Computed values

When cubic BSb is calculated with PBE+D3(BJ), the average high-frequency dielectric constant is 11.24.
When 2H-CuGaO2 (P63/mmc, no. 194) (+2% biaxial strain in the (0001) plane, other dimensions held) is calculated with PBE (remark: doubtful), the average high-frequency dielectric constant is 5.763 and the static refractive index n(0) averaged over directions is 2.401.
In the lab, unstrained GaP (F-43m) shows an electronic permittivity of 9.1 (optical dielectric constant) and a refractive index of 3.45 (at 560 nm). We ran PBEsol on GaP (R-3m, no. 166) (+2.4% biaxial strain in the (0001) plane) (remark: doubtful) and found that its average high-frequency dielectric constant is 12.92 and its static refractive index n(0) averaged over directions is 3.594.
We ran PBE on GaYP2 (P3m1, no. 156) (remark: doubtful) and found that its average high-frequency dielectric constant is 10.71.
We ran r2SCAN on LaSc2S4Br (P4/mmm) (remark: doubtful) and found that its average high-frequency dielectric constant is 5.311 and its static refractive index n(0) averaged over directions is 2.305.
When CdHgBr4 (P-4m2) is calculated with PBE+D3(BJ), the average high-frequency dielectric constant is 4.294 and the static refractive index n(0) averaged over directions is 2.072.
In the lab, MgS (Fm-3m) shows a refractive index of 2.271 (at 589 nm, 298 K). In the lab, MgS (rock-salt, Fm-3m) shows an electronic permittivity of 5.11. We ran PBEsol on MgS (F-43m) and found that its average high-frequency dielectric constant is 4.119, its static refractive index n(0) averaged over directions is 2.030 and its birefringence Δn (ne − no) is 0.000.
In experiments on In2S3 (I41/amd), the electronic permittivity is 6.5. In experiments on In2S3 (γ, P-3m1), the refractive index is 2.84 (300 K, Sb-doped). When gamma-In2S3 (P-3m1, no. 164) is calculated with PBE+D3(BJ) (remark: doubtful), the average high-frequency dielectric constant is 7.972 and the static refractive index n(0) averaged over directions is 2.823.
We ran LDA on ZrSiC2 (P63mc, no. 186) (remark: doubtful) and found that its average high-frequency dielectric constant is 14.61 and its static refractive index n(0) averaged over directions is 3.823.
Measurements on unstrained Si3N4 (amorphous) find an electronic permittivity of 3.8. We ran r2SCAN on willemite-II Si3N4 (I-43d) (+1.5% biaxial strain in the (111) plane) and found that its average high-frequency dielectric constant is 4.462.
We ran PBE on MgCd2STe2 (Imm2) (remark: doubtful) and found that its average high-frequency dielectric constant is 7.123 and its static refractive index n(0) averaged over directions is 2.669.
In experiments on C (diamond, Fd-3m) at ambient pressure, the electronic permittivity is 5.7 and the refractive index is 2.42 (at 514.5 nm). In experiments on C (graphite, P63/mmc) at ambient pressure, the size of the birefringence is 0.5 (single crystal). When C (Fd-3m, no. 227) (at 6 GPa) is calculated with PBE, the average high-frequency dielectric constant is 5.836, the static refractive index n(0) averaged over directions is 2.416 and the birefringence Δn (ne − no) is 0.000.
We ran PBE+D3(BJ) on SiAsCl (Ima2) (remark: doubtful) and found that its average high-frequency dielectric constant is 6.626 and its static refractive index n(0) averaged over directions is 2.574.
We ran PBE+D3(BJ) on Na3Cl2F (I4/mmm, no. 139) (on the lattice of Ag3Cl2F) and found that its average high-frequency dielectric constant is 2.372, its static refractive index n(0) averaged over directions is 1.540 and its birefringence Δn (ne − no) is -0.019.
When TiO2 (P42/mnm) is measured, the electronic permittivity is 7.37 (rutile, weighted mean over directions) and the refractive index is 2.71 (rutile, pigment). When rutile TiO2 (P42/mnm, no. 136) is calculated with LDA, the average high-frequency dielectric constant is 7.980 and the static refractive index n(0) averaged over directions is 2.825.
We ran PBE on Sn2SiGeO8 (Immm, no. 71) (+1% biaxial strain in the (001) plane) (remark: doubtful) and found that its average high-frequency dielectric constant is 4.631 and its static refractive index n(0) averaged over directions is 2.152.
When Al6P4SbAs (Cm, no. 8) is calculated with PBEsol (remark: doubtful), the average high-frequency dielectric constant is 9.254 and the static refractive index n(0) averaged over directions is 3.042.
We ran revPBE+U+D4 on ordered Mg0.75Zn0.25O (Pm-3m, no. 221) (+1.5% shear strain between [001] and [110]) and found that its average high-frequency dielectric constant is 3.659 and its static refractive index n(0) averaged over directions is 1.913.
When Ga2PAs (P3m1) is calculated with PBE (remark: doubtful), the average high-frequency dielectric constant is 12.19.
When ordered Sc0.5In0.5N (R-3m, no. 166) (-0.75% uniaxial strain along [0001]) is calculated with PBEsol, the average high-frequency dielectric constant is 9.321.
Measurements on AlAs (F-43m) find an electronic permittivity of 8.16 (sphalerite, extrapolated to high frequency) and a refractive index of 3.3 (zincblende, at 500 nm). We ran PBE+D3 on zinc-blende AlAs (F-43m) and found that its average high-frequency dielectric constant is 9.470, its static refractive index n(0) averaged over directions is 3.077 and its birefringence Δn (ne − no) is 0.000.
When BAl3N2P2 (Pm, no. 6) is calculated with PBE (remark: doubtful), the average high-frequency dielectric constant is 8.830 and the static refractive index n(0) averaged over directions is 2.971.
Measurements on AlN (P63mc) at ambient pressure find an electronic permittivity of 4.6. Measurements on AlN (wurtzite, P63mc) at ambient pressure find a refractive index of 2.2 (300 K). When wurtzite AlN (P63mc) (at 3 GPa) is calculated with LDA, the average high-frequency dielectric constant is 4.518, the static refractive index n(0) averaged over directions is 2.126 and the birefringence Δn (ne − no) is 0.051.
Experimentally, unstrained CdS (hawleyite, F-43m) has a refractive index of 2.5 (at 589 nm). Experimentally, unstrained CdS (zincblende, F-43m) has an electronic permittivity of 5.27. We ran RPBE+D3 on zinc-blende CdS (F-43m) (+3% biaxial strain in the (111) plane) (remark: doubtful) and found that its average high-frequency dielectric constant is 6.074 and its static refractive index n(0) averaged over directions is 2.465.